compound	space group	system	functional	result
AgSbSn₂	P4/mmm, No. 123	-	PBEsol	lowest optical phonon at the zone centre (negative if imaginary) 14.49 cm⁻¹
BrClLi₂	P4̄m2, No. 115	at a pressure of 2 GPa	r2SCAN+D3(BJ)	lowest optical phonon at the zone centre (negative if imaginary) 85.22 cm⁻¹; mean electronic relative permittivity 2.646; long-wavelength refractive index (mean over directions) 1.627; birefringence (extraordinary less ordinary index) -0.001
Br₂Sr₂Te	R3̄m, No. 166	+2.25% [0001] uniaxial strain, lateral dimensions fixed	r2SCAN+D3(BJ)	lowest optical phonon at the zone centre (negative if imaginary) 52.91 cm⁻¹
cubic MgO₂	-	+1.5% [001] uniaxial strain	AM05	lowest optical phonon at the zone centre (negative if imaginary) 216.5 cm⁻¹
S₃Sn₂Sr	P3̄m1, No. 164	-	PBEsol	lowest optical phonon at the zone centre (negative if imaginary) 42.17 cm⁻¹
IrNi₅	Cmmm, No. 65	-2.25% equibiaxial strain in (010), other strain components zero	PBEsol	lowest optical phonon at the zone centre (negative if imaginary) 165.7 cm⁻¹
MgCd2HgSe4	I-42m	+2.4% biaxial strain in the (001) plane	PET-MAD-S 1.6 (machine-learned potential)	lowest optical phonon at the zone centre (negative if imaginary) 35.99 cm⁻¹
CoCuTi2	Imm2	-	EAM (force field)	lowest optical phonon at the zone centre (negative if imaginary) 40.73 cm⁻¹
Ca₂CuO₃	Immm, No. 71	-3% [100] uniaxial strain	r2SCAN	lowest optical phonon at the zone centre (negative if imaginary) 163.2 cm⁻¹
L12 Fe3Pt	Pm-3m	-	r2SCAN	lowest optical phonon at the zone centre (negative if imaginary) 117.2 cm⁻¹
ScZrN	P-6m2	-1.5% biaxial strain in the (11-20) plane	r2SCAN	lowest optical phonon at the zone centre (negative if imaginary) 47.43 cm⁻¹
Al₃As₂InP₂	Pmm2, No. 25	-	PBEsol	lowest optical phonon at the zone centre (negative if imaginary) 61.01 cm⁻¹; mean lattice thermal conductivity at 300 K 22.35 W/(m K); mean lattice thermal conductivity at 300 K with a single isotope of each element 22.38 W/(m K)